Calculated properties

Task: estimate the r2SCAN+rVV10 and r2SCAN result for NH₄NaPO₃F·H₂O [Pc].
Answer: C44 9.0 GPa, C55 14.5 GPa, C66 18.3 GPa, C15 1.8 GPa, C25 2.2 GPa and C35 2.4 GPa

Q: What does r2SCAN meta-GGA give for La₃Al₅O₁₂ garnet?
A: The optical permittivity ε_opt is 3.56, the ε0 − ε∞ is 8.75, the index of refraction is 1.89, the optical anisotropy Δn is 0.000, the reflectance in the transparent region below the gap is 0.094 and the high-frequency polarizability α∞ is 26.2 Å³ per formula unit.

Task: estimate the HSE06 hybrid DFT result for Li₂BaMg(PO₄)₂ [P3̄].
Answer: optical permittivity ε_opt 2.75, index of refraction 1.66, optical anisotropy Δn 0.019, reflectance in the transparent region below the gap 0.061 and high-frequency polarizability α∞ 13.7 Å³ per formula unit

Q: What does r2SCAN meta-GGA give for BaMnO2Se [Cmcm]?
A: The square root of the per-axis mean-square displacement (MSD) of Ba at 298 K is 0.107 Å, the square root of the per-axis mean-square displacement (MSD) of Mn at 298 K is 0.088 Å, the square root of the per-axis mean-square displacement (MSD) of O at 298 K is 0.108 Å and the square root of the per-axis mean-square displacement (MSD) of Se at 298 K is 0.114 Å.